DFT results

r2SCAN+rVV10 run on (2×2)-O/Ru(0001) (0.25 ML, hcp hollow), surface Ru atom (bonded to O and 9 Ru, and to Sn of the adsorbate; 1.1 Å below the adsorbate-free surface's top heavy atom) beside intact adsorbed Sn(NMe2)4, coverage 0.99 per nm² (remark: at best metastable, as a reacted form is lower; a bond of the surface opens) finished: bond length Ru-O = 1.99 Å, shortest bond length Ru-Ru = 2.61 Å, longest bond length Ru-Ru = 2.77 Å, bond length Ru-Sn (to the adsorbate) = 2.89 Å